Simulation summary

r2SCAN run on La3SbN2 (space group Pmmn) finished: ω_log (r2SCAN, 0.1 holes/atom) = 8.9 meV